At the r2SCAN+rVV10 level, C12H8Br2S (space group Pc) shows a field gradient Vzz (S) of 18.3 ×10²¹ V/m², a field gradient's asymmetry (S) of 0.70, a quadrupole coupling size (S) of 30.7 MHz and a highest NQR line (S) of 16.6 MHz.
According to r2SCAN+rVV10, barium cerium thorium arsenide (Ba$_{4}$CeTh$_{3}$As$_{8}$) (space group R$\bar{3}$m, #166) has a field gradient Vzz (Th) of 7.78 ×10²¹ V/m², a field gradient's asymmetry (Th) of 0.06, a quadrupole coupling size (Th) of 585 MHz and a highest NQR line (Th) of 175 MHz.
At the r2SCAN+rVV10 level, rubidium lead vanadium sulfide (RbPbVS$_{4}$) (space group P2$_{1}$/m, #11) shows a field gradient Vzz (V) of -1.70 ×10²¹ V/m², a field gradient's asymmetry (V) of 0.28, a quadrupole coupling size (V) of 2.14 MHz and a highest NQR line (V) of 0.456 MHz.
According to DFT (r2SCAN), intermetallic Sc$_{8}$Ag$_{2}$In (space group C2/m, #12) has a field gradient Vzz (Ag) of 5.52 ×10²¹ V/m², a field gradient's asymmetry (Ag) of 0.95, a field gradient Vzz (In) of -3.21 ×10²¹ V/m², a field gradient's asymmetry (In) of 0.98, a quadrupole coupling size (In) of 60.0 MHz and a highest NQR line (In) of 9.16 MHz.
According to DFT (r2SCAN), intermetallic Y$_{2}$Cu$_{2}$Ga (space group C2/c, #15) has a field gradient Vzz (Y) of 5.29 ×10²¹ V/m², a field gradient's asymmetry (Y) of 0.59, a field gradient Vzz (Cu) of 4.60 ×10²¹ V/m², a field gradient's asymmetry (Cu) of 0.20, a quadrupole coupling size (Cu) of 24.5 MHz and a highest NQR line (Cu) of 12.3 MHz.
At the DFT (r2SCAN) level, lanthanum yttrium carbide (LaY$_{2}$C$_{6}$) (space group C2/m, #12) shows a field gradient Vzz (La) of -17.6 ×10²¹ V/m², a field gradient's asymmetry (La) of 0.49, a quadrupole coupling size (La) of 87.7 MHz, a highest NQR line (La) of 18.3 MHz, a field gradient Vzz (Y) of -12.8 ×10²¹ V/m² and a field gradient's asymmetry (Y) of 0.08.
According to r2SCAN+U, CoO$_{7}$P$_{2}$ (space group P2$_{1}$/c, #14) has a field gradient Vzz (Co) of -14.6 ×10²¹ V/m², a field gradient's asymmetry (Co) of 0.16, a quadrupole coupling size (Co) of 148 MHz and a highest NQR line (Co) of 31.7 MHz.
According to DFT (r2SCAN), rhombohedral gadolinium oxide fluoride has a field gradient Vzz (Gd) of 2.45 ×10²¹ V/m², a field gradient's asymmetry (Gd) of 0.00, a quadrupole coupling size (Gd) of 75.3 MHz, a highest NQR line (Gd) of 37.7 MHz, a field gradient Vzz (O) of -0.50 ×10²¹ V/m² and a field gradient's asymmetry (O) of 0.00.